First-principles data

formula; space group; system; method; minimum Fe/Ge site-exchange energy [eV]
FeGaGe; Fmmm; elements: Fe and Ge; r2SCAN meta-GGA; 1.98